hydrogenated amorphous silicon, with 10% H (modelled as H12Si108), reaction Si-H + HBr → Si-Br + H2 of one molecule with one Si-H bond, at one 1.49 Å bond picked for a low transition state, with the attacked Si bonded to H at 1.49, Si at 2.32, Si at 2.32 and Si at 2.35 Å, and the leaving H to 1 Si | rev-vdW-DF2 on r2SCAN+rVV10 geometries (remark: the same calculation in r2SCAN+rVV10 missed its lab check on reaction energies; a learned potential made the glass; some cells of the glass have a lower form) | net reaction energy (zero at infinitely separated molecule and glass, byproduct evolved as free gas, exothermic negative) -0.54 eV